DFT results

| crystal | system | theory | remark | result |
|---|---|---|---|---|
| clean tungsten (110) surface | reaction MoCl5 → MoCl4* + Cl* at a full inhibitor layer of tris(dimethylamino)(methyl)silane (bound by SiMe(NMe2)3 → SiC5H15N2* + C2H6N*; 1.3 per nm²), 1.48 nm² cell, gas at 10 Pa | transition-state theory on rev-vdW-DF2//r2SCAN+rVV10 | not checked against measurements; the inhibitors move aside, over an unknown barrier; the product can fall back, so it assumes a further step that takes 1 s; with estimated vibrations | log10(r_net / s⁻¹) per site at 250 °C, competing reactions neglected -1.2; log10(r_net / s⁻¹) per site at 400 °C, competing reactions neglected -0.7; log10(r_net / s⁻¹) per site at 550 °C, competing reactions neglected -0.4 |
| polar orthorhombic (Pca21) ZrO2 with Ti on 25% of the cation sites | stress-free, one quasi-random Zr24Ti8O64 cell, single domain, axis 1 the long one and 3 along the polarization as counted from fluorite | r2SCAN+rVV10 | not checked against measurements | elastic stiffness coefficient c44 (Voigt notation) 72 GPa; elastic stiffness coefficient c55 (Voigt notation) 22 GPa; elastic stiffness coefficient c66 (Voigt notation) 84 GPa |